First-principles data

r2SCAN meta-GGA gives the (101) surface of LiCu3 (I4/mmm) a surface formation energy of 1.33 J/m².